Within DFT-r2SCAN, NiAgSi4 (P4/mmm) is found to have a DOS within ~0.2 eV of EF of 0.338 states/eV per atom.
Zr4RuPt3Si4 (Pm) was studied in DFT-PBE, where its formation energy equals -1.1 eV per atom.
ordered Mg0.5Zn0.5O (Pmmn) (under uniaxial strain of +1.2% in the [001] direction) was studied in DFT-r2SCAN, where its longest O bond length in the first coordination shell equals 2.162 angstrom and its average Poisson strain equals -0.303 %.
BaAuTeF (P4/nmm) was studied in DFT (LDA), where its CBM effective mass equals 0.35 m_0.
Zr2GeSiO8 (Imm2) was studied in DFT-r2SCAN, where its formation energy equals -2.9 eV per atom.
AgGaSn2O6 (R3) was studied in revPBE+D3(BJ) (remark: doubtful), where its DOS within ~0.2 eV of EF equals 0.051 states/eV per atom.
SnGe2 (P3m1) was studied in DFT-PBEsol, where its formation energy equals 0.0 eV per atom.
Within rVV10, a 2D sheet of Ge2MoCrTe6 (uniaxially strained in-plane by +2%, normal to a shortest lattice vector) is found to have a valence band maximum below the vacuum level of 5.1 eV.